{"compound": "amorphous InGaZnO4", "system": "O atom (neighbours Ga at 1.85 Å (which has 4 O), Zn at 2.01 Å (2 O), In at 2.11 Å (5 O); 3.26 Å from the defect) at an O vacancy with one H 2.2 Å away (charge -1; as H on metal; the missing O was bonded to 1 Ga and 2 Zn; the metals nearest to the vacant site are Zn at 1.6 Å, Ga at 1.7 Å, Zn at 1.7 Å, Zn at 2.7 Å and Zn at 3.3 Å)", "method": "LAK ΔSCF on r2SCAN geometries", "remark": "not checked against measurements; a learned potential made the glass; it may ionize in a larger cell; metals trap two of the electrons, and in HSE06 such forms are almost never as stable as charge +1; without the cell's charged background, about 0.2 eV higher per unit of positive charge", "O 1s core-level shift (CLS) from the mean O binding energy in the pristine film [eV]": -0.10}
{"compound": "a-HfO2-coated a-Al2O3", "system": "O atom (bonded to 3 Al at 1.73 to 1.87 Å; 4.8 Å from the defect's centre; 4.2 Å into the amorphous Al2O3 from the interface) at an O vacancy (charge 0; 3.1 Å into the amorphous Al2O3 from the interface) in a stack", "method": "PBEsol ΔSCF on HSE06 geometries", "remark": "atoms' shifts narrowly missed their lab check; one small model of the interface", "O 1s core-level shift relative to the same atom in the defect-free structure [eV]": -0.07, "contribution of initial-state effects to the oxygen 1s XPS shift compared with the same atom without the defect [eV]": -0.11, "final-state (screening) contribution to the O 1s binding energy shift relative to the same atom in the defect-free structure [eV]": 0.04}
{"compound": "amorphous In-Ga-Zn-O (In:Ga:Zn = 5:1:6)", "system": "O atom (neighbours Ga at 2.00 Å (which has 5 O), Zn at 2.01 Å (4 O), In at 2.06 Å (4 O), Zn at 2.06 Å (4 O); 1.72 Å from the defect) at an O vacancy (charge +2; the missing O was bonded to 2 In and 2 Zn; nearest metals Zn at 2.2 Å, In at 2.2 Å, Zn at 2.6 Å, In at 2.6 Å and Ga at 3.3 Å)", "method": "r2SCAN ΔSCF", "remark": "not checked against measurements; a learned potential made the glass; without the cell's charged background, about 0.2 eV higher per unit of positive charge", "O 1s core-level shift (CLS) from the mean O binding energy in the pristine film [eV]": 1.24}
{"compound": "a-InZnO (In:Zn = 1:1)", "system": "O atom (neighbours Zn at 1.96 Å (which has 3 O), Zn at 1.98 Å (4 O), Zn at 2.17 Å (4 O), In at 2.18 Å (6 O); 2.78 Å from the defect) at interstitial H (charge -1; as H on metal; nearest metals Zn at 1.7 Å, In at 1.9 Å, Zn at 2.9 Å, Zn at 3.3 Å and Zn at 3.4 Å)", "method": "LAK ΔSCF on r2SCAN geometries", "remark": "not checked against measurements; a learned potential made the glass; usually not the lowest form at this charge; includes a lasting rearrangement of the glass; without the cell's charged background, about 0.2 eV higher per unit of positive charge", "O 1s core-level shift (CLS) from the mean O binding energy in the pristine film [eV]": 0.35}
{"compound": "a-GaZnO (Ga:Zn = 5:1)", "system": "O atom (neighbours Ga at 1.82 Å (which has 4 O), Ga at 1.90 Å (3 O), Zn at 1.98 Å (4 O); 2.97 Å from the defect) at an O vacancy with one H 2.1 Å away (charge -1; as H on metal; the missing O was bonded to 3 Ga; the metals nearest to the vacant site are Ga at 1.5 Å, Ga at 1.6 Å, Ga at 2.1 Å, Ga at 3.2 Å and Zn at 3.3 Å)", "method": "r2SCAN ΔSCF", "remark": "not checked against measurements; a learned potential made the glass; metals trap two of the electrons; without the cell's charged background, about 0.2 eV higher per unit of positive charge", "O 1s core-level shift (CLS) from the mean O binding energy in the pristine film [eV]": -0.42}
{"compound": "a-Al2O3-coated a-SiO2", "system": "O atom (bonded to 3 Al at 1.76 to 1.92 Å; 2.5 Å from the defect's centre; 3.7 Å into the amorphous Al2O3 from the other interface) at interstitial H (charge -1; 5.4 Å into the amorphous Al2O3 from the interface) in a stack", "method": "r2SCAN ΔSCF on HSE06 geometries", "remark": "atoms' shifts narrowly missed their lab check; one small model of the interface; includes a wider rearrangement of the stack; atoms move off their sites", "O 1s binding energy shift relative to the average inside the defect-free amorphous Al2O3 [eV]": -0.85}
{"compound": "amorphous In-Ga-Zn-O (In:Ga:Zn = 1:4:1)", "system": "O atom (neighbours Ga at 1.89 Å (which has 4 O), Ga at 1.94 Å (4 O), Ga at 2.00 Å (6 O), Zn at 2.26 Å (5 O)), non-defective cell, melt-quench realization 8", "method": "r2SCAN ΔSCF", "remark": "not checked against measurements; a learned potential made the glass", "O 1s core-level shift (CLS) from the mean O binding energy in the pristine film [eV]": 0.20}
{"compound": "a-Al2O3-coated a-InGaZn4O7", "system": "O atom (bonded to 2 Al at 1.75 to 1.84 Å and 1 In at 2.23 Å; 1.3 Å into the amorphous Al2O3 from the interface) in a stack", "method": "r2SCAN ΔSCF on HSE06 geometries", "remark": "atoms' shifts narrowly missed their lab check; one small model of the interface", "O 1s core-electron binding energy shift (ΔCEBE), with the a-Al2O3 interior average set to zero [eV]": -0.34}
{"compound": "amorphous In-Ga-Zn-O (In:Ga:Zn = 2:3:1)", "system": "O atom (neighbours Ga at 1.86 Å (which has 5 O), Ga at 1.92 Å (3 O), In at 2.21 Å (6 O); 2.36 Å from the defect) at an O vacancy with one H 2.9 Å away (charge -1; as H on metal; the missing O was bonded to 1 In and 2 Ga; the metals nearest to the vacant site are Ga at 1.4 Å, Ga at 1.6 Å, In at 2.2 Å, Ga at 2.8 Å and Ga at 3.5 Å)", "method": "HSE06 ΔSCF on r2SCAN geometries", "remark": "not checked against measurements; a learned potential made the glass; metals trap two of the electrons, and in HSE06 such forms are almost never as stable as charge +1; without the cell's charged background, about 0.2 eV higher per unit of positive charge", "O 1s core-level shift (CLS) from the mean O binding energy in the pristine film [eV]": -0.71}
{"compound": "amorphous SiO2 on amorphous InGaZnO4", "system": "O atom (bonded to 1 O at 1.43 Å and 1 Si at 1.65 Å with an angle of 107°; bonded to the added O; 1.2 Å into the amorphous SiO2 from the interface) at interstitial O (charge 0; 1.6 Å into the amorphous SiO2 from the interface) in a stack", "method": "r2SCAN ΔSCF on HSE06 geometries", "remark": "atoms' shifts narrowly missed their lab check; one small model of the interface; a final state kept from drawing electrons into an empty level", "O 1s core-level shift relative to the same atom in the defect-free structure [eV]": 1.29}
{"compound": "(110) silicon with HfO2 over an interlayer of SiO2", "system": "O atom (bonded to 2 Si at 1.62 Å with an angle of 138°; 3.3 Å from the defect's centre; 0.3 Å into the amorphous HfO2 from the SiO2/HfO2 interface nearest the channel's lower face) at interstitial H (charge +1; 1.2 Å into the amorphous HfO2 from the SiO2/HfO2 interface nearest the channel's lower face) in a stack", "method": "PBEsol ΔSCF on HSE06 geometries", "remark": "atoms' shifts narrowly missed their lab check; one small model of the interface", "O 1s core-level shift relative to the same atom in the defect-free structure [eV]": 0.29, "contribution of initial-state effects to the oxygen 1s XPS shift compared with the same atom without the defect [eV]": 0.32, "final-state (screening) contribution to the O 1s binding energy shift relative to the same atom in the defect-free structure [eV]": -0.03}
{"compound": "amorphous In-Ga-Zn oxide (In:Ga:Zn = 1:3:6)", "system": "O atom (neighbours Ga at 1.86 Å (which has 4 O), Ga at 1.90 Å (4 O), Zn at 2.05 Å (4 O), Zn at 2.10 Å (4 O)), defect-free, quenched sample 8", "method": "HSE06 ΔSCF on r2SCAN geometries", "remark": "not checked against measurements; a learned potential made the glass", "O 1s core-level shift (CLS) from the mean O binding energy in the pristine film [eV]": 1.36}
{"compound": "amorphous In-Ga-Zn-O (In:Ga:Zn = 1:3:2)", "system": "O atom (neighbours Ga at 1.82 Å (which has 4 O), Ga at 1.89 Å (5 O), Zn at 1.97 Å (5 O)), non-defective cell, melt-quench realization 6", "method": "r2SCAN ΔSCF", "remark": "not checked against measurements; a learned potential made the glass", "O 1s core-level shift (CLS) from the mean O binding energy in the pristine film [eV]": 0.00}
{"compound": "clean TiN(100) surface", "system": "O atom (in OH; bonded to H, and to Ti of the surface) of the adsorbed product of the step H2O → OH* + H* (H2O dissociates at a bond to H), 0.86 nm⁻² coverage", "method": "RPBE ΔSCF on r2SCAN+rVV10 geometries", "remark": "not checked against measurements; the product may have lower forms", "XPS chemical shift of O 1s vs. O bonded to 2 H in H2O(g) (adsorbate-free surface work function added) [eV]": -6.64}
{"compound": "a-InGaO (In:Ga = 3:1)", "system": "O atom (neighbours Ga at 1.85 Å (which has 4 O), In at 2.08 Å (6 O), In at 2.16 Å (6 O)), non-defective cell, melt-quench realization 6", "method": "HSE06 ΔSCF on r2SCAN geometries", "remark": "not checked against measurements; a learned potential made the glass", "O 1s core-level shift (CLS) from the mean O binding energy in the pristine film [eV]": 0.15}
{"compound": "a-InZnO (In:Zn = 2:1)", "system": "O atom (neighbours In at 2.11 Å (which has 5 O), In at 2.13 Å (5 O), In at 2.14 Å (5 O), Zn at 2.29 Å (3 O); 3.41 Å from the defect) at an O vacancy holding one H (charge -1; as H on metal; the missing O was bonded to 4 In; nearest metals In at 1.7 Å, In at 2.4 Å, In at 2.5 Å, In at 2.5 Å and Zn at 2.8 Å)", "method": "LAK ΔSCF on r2SCAN geometries", "remark": "not checked against measurements; a learned potential made the glass; it may ionize in a larger cell; metals trap two of the electrons, and in HSE06 such forms are almost never as stable as charge +1; includes a lasting rearrangement of the glass; without the cell's charged background, about 0.2 eV higher per unit of positive charge", "O 1s core-level shift (CLS) from the mean O binding energy in the pristine film [eV]": 0.22}